First-principles data

HSE06 predicts that Mo2TaHfGe2 in P4mm, #99 has an energy of formation of -0.4 eV per atom.